Within r2SCAN+rVV10, BBiMgO4 in Pnma is found to have a volume of 12.3 Å³ per atom.
Within r²SCAN, PbS4Sb2 in R-3m is found to have a density of 5.34 g/cm³, an energy above competing phases of 85 meV/atom and a cohesive energy of 3.16 eV/atom. In experiments on PbS4Sb2 (zinckenite, P63), the density is 5.21 g/cm³ (natural mineral, specific gravity).